r2SCAN run on CaAu6In (Pm-3, No. 200) finished: mean Ca Bader volume = 11.7 Å³, mean Au Bader volume = 21.4 Å³, mean In Bader volume = 16.2 Å³